Sc2Pt4AlGe [Amm2], (010) surface, 7.0 Å film | HSE06 | E_vac − E_F 3.9 eV
FrRb₂TaTe₄(100) surface [No. 121], 8.7 Å film | HISS | valence band maximum below the vacuum level 5.5 eV
RuRhAl₄ [No. 65] | r2SCAN | average DOS within approximately ±0.4 eV of the Fermi level 0.412 states/eV per atom | formation energy referenced to the I4/mmm phases of RuAl₂ and RhAl₂ 35.53 meV atom⁻¹
Sn₂SiGe₃Se₁₂ [No. 1] | PET-MAD-S 1.6+D3(BJ) (machine-learned potential) | bulk modulus K 24 GPa
MgScNO [P4/mmm], neutral O vacancy, 32-atom cell | mBEEF | calculated energy separation between the highest filled and lowest empty states 0.571 eV
MnCoGe(101̄0) surface [No. 189], 10.5 Å film | PBEsol+DMFT | largest lasting magnetic moment of any d shell in the paramagnetic regime 3.530 Bohr magnetons | max. instantaneous d moment 3.674 Bohr magnetons
PtTe, (101) film, about 14 Å thick | r2SCAN | valence band maximum below the vacuum level 4.9 eV
AuCu₅Sn₃Bi₃ [No. 156], neutral vacant copper site (Va_Cu) (site 4 of 5), 36-atom cell | r2SCAN+SOC | average DOS within approximately ±0.4 eV of the Fermi level 0.380 states/eV per atom
Fe5As [Cmmm], (010) surface, 17.8 Å film | LDA | average DOS within approximately ±0.2 eV of the Fermi level 0.953 states/eV per atom | spin polarisation of the electronic states near the Fermi level -5.16 % | highest spin moment of any atom 2.609 Bohr magnetons
TaAs2 [C2/m], (010) surface, 10.1 Å film | HISS | E_vac − E_F 4.7 eV
ZrTiFe₂(110) surface [No. 123], 8.5 Å film | HSE12s | calculated bandgap 0.0 eV
YAu2In, (110) film, about 7 Å thick, with Ag for the outermost Au | HISS | calculated bandgap 0.0 eV
Hg₂SSe [No. 122], neutral vacant sulfur site (Va_S), 32-atom cell | B3LYP+SOC | calculated widest DOS gap near the Fermi level E_F 1.071 eV | calculated energy separation between the highest filled and lowest empty states 1.071 eV
MnFe4PtNi2 [Cm], (010) surface, 6.8 Å film | optPBE-vdW | magnetic moment 2.0 μB per atom
V₃Mo₅N₈ [No. 10], neutral vacant vanadium site (Va_V) (site 1 of 2), 32-atom cell, from the pure elements | r2SCAN+rVV10 | defect formation enthalpy ΔH_f 1.8 eV
Ba₆PtAu₂P [No. 146], neutral gold antisite on the phosphorus site (Au_P), 40-atom cell | r2SCAN | average DOS within approximately ±0.4 eV of the Fermi level 0.692 states/eV per atom